According to r²SCAN+rVV10, glassy HfAlOx (Hf:Al = 85:15) (remark: a learned potential made the glass) has a dens. of 8.782 g/cm³, a Young modulus of 158 GPa, an average cation CN of 6.19, an average distance between bonded atoms of 2.077 angstrom and a formation energy of -3.66 eV per atom.
At the r²SCAN+rVV10 level, glassy Si–As–Sb–Se (24 at.% Si, 15 at.% As, 10 at.% Sb and 51 at.% Se) (remark: a learned potential made the glass) shows a dens. of 3.893 g/cm³, a Young modulus of 17.8 GPa, a ⟨CN⟩ of 2.74, an average distance between bonded atoms of 2.398 angstrom and a formation energy of -0.246 eV per atom.
At the r²SCAN+rVV10 level, amorphous Sn45In42Zn13 oxide (remark: a learned potential made the glass) shows a dens. of 6.688 g/cm³, a Young modulus of 112 GPa, an average cation CN of 5.61, an average distance between bonded atoms of 2.098 angstrom and a formation energy of -1.76 eV per atom.
At the r²SCAN+rVV10 level, glassy Sb–Te–Se (33 at.% Sb, 52 at.% Te and 15 at.% Se) (remark: a learned potential made the glass) shows a dens. of 5.726 g/cm³, a Young modulus of 19.6 GPa, a ⟨CN⟩ of 2.63, an average distance between bonded atoms of 2.837 angstrom and a formation energy of -0.0257 eV per atom.